hydroxylated wurtzite ZnO(0001), with 5.6 bridging OH per nm², surface Zn atom (bonded to 4 O, and to O of the adsorbate; 1.2 Å below the adsorbate-free surface's top heavy atom) beside reacted H2O2 (split into HO2 (on Zn) and H (on O)), coverage 0.92 per nm²
functional: HSE06 ΔSCF on r2SCAN+rVV10 geometries
remark: the slab has an unscreened polarization field; the slab's own field lowers the top's lines by roughly 0.2 eV against the substrate's; other products may be lower
core-level Zn 2p3/2 binding-energy shift (relative to the substrate's own line): 0.11 eV